Computed values

Calculations on an O atom (bonded to 3 In and 1 Ga; 3.61 Å from the defect) at interstitial H (charge -1; as H on metal; nearest metals Zn at 1.6 Å, Zn at 1.8 Å, In at 2.7 Å, In at 2.7 Å and Zn at 3.2 Å) in InGaZnO₄ in the amorphous phase with HSE06 on r²SCAN geometries (remark: such values missed their lab check; a learned potential made the glass; usually not the lowest form at this charge; includes a lasting rearrangement of the glass) yield a ¹⁷O quadrupole coupling constant (C_Q) of -1.35 MHz.